Q: What does PBEsol give for cubic CrAl3 [Pm-3m]?
A: The average volume per atom is 14.5 Å³ per atom.

Q: What does MACE-MPA-0+D3(BJ) (machine-learned potential) give for monoclinic Ta3VO10 [Pm] (at 2 GPa)?
A: The average volume per atom is 11.9 Å³ per atom.

Task: estimate the MACE-MPA-0 (machine-learned potential) result for monoclinic SnGe2STe2 [Cm] (-1% uniaxial strain along [010]).
Answer: average volume per atom 27.9 Å³ per atom

Q: What does PBEsol give for tetragonal ordered K0.4Na0.6Br [I4/mmm] (remark: doubtful)?
A: The hole effective mass m_h* harmonically averaged over directions is 1.549 m_0.